DFT results

compound; space group; system; method; change in volume [%]
Hg2Cd4S3Se3; P3m1; at 1 GPa; HSE06; -1.744